r²SCAN predicts that Sr₃Ga₂SnSi (Imm2) has an absorption of a small sphere in water (400 to 700 nm) of 12 μm²/μm³ and an absorption of a small sphere in water (700 to 1350 nm) of 4.5 μm²/μm³.

r2SCAN+rVV10 shifted to the HSE06 gap predicts that C₁₃H₉ClCu₂N₄ (P1̄) has a refractive index at long wavelengths of 1.97, an electronic permittivity of 3.88, a refractive index at 589 nm of 2.09, a birefringence at long wavelengths of 0.580, a birefringence at 589 nm of 0.742 and a Abbe number of 8.4.

r²SCAN gives PdCm₄O₇ (P1̄) a mean Bader basin volume (Pd) of 16.9 Å³, a mean Bader basin volume (Cm) of 17.1 Å³ and a mean Bader basin volume (O) of 13.0 Å³.

r²SCAN predicts that Sc₃RhIn₃Ge₂ (P6̄2m) has a permittivity at 633 nm (ε1) of 12 and a permittivity at 633 nm (ε2) of 19.

r²SCAN predicts that CaYIn2 (Fm-3m) has a reflectance (450 nm) of 65 %, a reflectance (550 nm) of 62 %, a reflectance (633 nm) of 56 % and a reflectance (650 nm) of 54 %.

r²SCAN gives Cu₆WSiS₈ (P6₃mc) an electron density of states mass of 12 m_e, an effective density of conduction states at 300 K of 9.9e+20 per cm³, a distance to the next conduction band of 0.00 eV, a hole mass of 1.8 m_e, a hole density of states mass of 3.6 m_e and an effective density of valence states at 300 K of 1.7e+20 per cm³.

r2SCAN+rVV10 gives C₂₆H₁₀F₂N₄S₂ (P1̄) an elastic constant (C45) of 2.7 GPa, an elastic constant (C46) of -1.5 GPa and an elastic constant (C56) of -1.9 GPa.

r2SCAN+rVV10 gives RbLiSnS₂ (C2/m) a quadrupole coupling size (Li) of 0.048 MHz, a highest NQR line (Li) of 0.027 MHz, a field gradient Vzz (Sn) of -18.2 ×10²¹ V/m² and a field gradient's asymmetry (Sn) of 0.26.

r²SCAN predicts that CaGa₂As₂ (R3̄m) has a volume of 22.9 Å³ per atom.

r2SCAN+U gives BaFe₂F₈ (C2) a distance to the next valence band of its spin of 0.24 eV.

HSE gives Ra₃In₂O₅F₂ (I4/mmm) a calculated least direct gap of 3.75 eV, a calculated band gap with spin-orbit coupling of 2.85 eV and a calculated least direct gap with spin-orbit coupling of 3.63 eV.

r2SCAN shifted to the HSE06 gap predicts that Sr2CuSbS5 (Cmc21) has a refractive index at 589 nm (along a) of 2.24, a refractive index at 589 nm (along b) of 2.23 and a refractive index at 589 nm (along c) of 2.57.